Task: estimate the DD-PBE0 on HSE06 geometries result for Ag_Si in Si-I (charge -2, spin 1/2, about C1 symmetry, nucleus: Si with 3 Si at 2.32 to 2.36 Å and 1 Ag at 2.44 Å, with the most spin).
Answer: spin density integrated over the atom's Voronoi cell 0.230 electrons

Q: What does PBEsol on HSE06 geometries give for Cl_C in 4H-SiC (4H polytype, charge +2, spin 1/2, on the hexagonal site of C, about Cs symmetry, nucleus: Si with 3 C at 1.83 Å, 1 Cl at 2.50 Å and 3 Si at 2.62 to 2.63 Å, with the most spin)?
A: The spin density integrated over the atom's Voronoi cell is 0.245 electrons.